ilmenite MnCoO3, neutral interstitial Li atom, 40-atom cell by r2SCAN+rVV10 => net spin moment of the cell 1 μB, largest spin moment on one atom 2.707 μB
RbMgIrCl6 (P312), neutral Rb interstitial, 27-atom cell by DFT-LDA => net spin moment of the cell 1.001 μB, largest spin moment on one atom 0.201 μB
ordered Ge1.5Si1.5N4 (No. 143), neutral Ge vacancy (site 1 of 2), 28-atom cell by r²SCAN => net spin moment of the cell 4 μB
FeCaSbO5 (No. 15), Ni substituting for Fe, 1 in 4 by r2SCAN+rVV10 => net spin moment of the cell 2 μB, largest spin moment on one atom 3.835 μB